First-principles data

crystal, symmetry, system, theory, remark, result
the reaction CHNH2* → NH2* + CH* on Si-terminated ZrSi2(021) (axes c < a < b), -, -, harmonic transition-state theory on optB88-vdW//rev-vdW-DF2, the same calculation in rev-vdW-DF2 missed its lab check on barriers, "log10 k_fwd (s⁻¹) at 200 °C 0.0; log10 k_fwd (s⁻¹) at 300 °C 2.3; log10 k_fwd (s⁻¹) at 400 °C 3.9; log10 of the reverse rate constant in s⁻¹ at 300 °C, per site at unit coverages -11.3"
amorphous In-Ga-O with In:Ga = 3:1, -, "O atom (bonded to 3 In and 1 Ga; 2.74 Å from the defect) at an O vacancy holding one H (charge -1; as H on metal; the missing O was bonded to 3 In and 1 Ga; nearest metals In at 2.0 Å, Ga at 2.1 Å, In at 2.5 Å, In at 3.3 Å and In at 3.6 Å)", LAK on r2SCAN geometries, "such values missed their lab check; a learned potential made the glass; it may ionize in a larger cell; metals trap two of the electrons, and in HSE06 such forms are almost never as stable as charge +1; includes a lasting rearrangement of the glass", NQCC C_Q for ¹⁷O 1.99 MHz
"freestanding HfO2 membrane with (101) faces and 5 cation layers, derived from the polar oIII polymorph (Pca2_1)", -, "polar axis c, bare", one-shot HSE06 on r2SCAN+rVV10 orbitals and geometries, not checked against measurements; it may have no barrier to the lower form; only metastable; the k-mesh can miss a band edge, "EA (bulk band edge, positive polar face) 0.78 eV; EA (bulk band edge, negative polar face) 1.98 eV"
TiBr4 adsorbed on the clean α-Al2O3(0001) surface, -, "coverage 0.73 per nm², intact", HSE06-D3//r2SCAN+rVV10, "not checked against measurements; partly dissociated, with a bond stretched by over 18%", ΔE_ads (negative means binding) -3.74 eV
Mo, Im-3m, "solute W on the (110) surface, unreconstructed, with the step along [1-11], on the vicinal (5 4 -1) surface with terraces 11.5 Å wide, one W per 8.1 Å of step, with W in place of a step-edge Mo atom", RPBE on rescaled PBEsol geometries, -, atomic magnetic moment of tungsten 0.0 Bohr magnetons
gas-phase dissociative electron attachment e⁻ + GaMeI2 → GaI2 + CH3⁻, -, -, CCSD(T)//ωB97X-D3(BJ), not checked against measurements, thermodynamic energy threshold E_thr at 0 K 2.96 eV
gas-phase dissociative ionization e⁻ + HfCl(OMe)3 → HfCl(OMe)2⁺ + OCH3 + 2 e⁻, -, -, B2GP-PLYP-D3(BJ)//ωB97X-D3(BJ), not checked against measurements, thermodynamic energy threshold E_thr at 0 K 11.70 eV
the reaction Ta(CH3)3Cl2(g) + 2 Si3H8(g) → TaSi2(s) + SiCl2(g) + 3 SiH3CH3(g) + 7/2 H2(g), -, -, rev-vdW-DF2, "this method missed its lab check, putting depositions too far uphill", ΔEel for the reaction -2.46 eV; Gibbs free energy change at 200 °C for gaseous reactants and products each at 1 bar -4.75 eV; Gibbs free energy change at 300 °C for gaseous reactants and products each at 1 bar -5.19 eV; Gibbs free energy change at 400 °C for gaseous reactants and products each at 1 bar -5.62 eV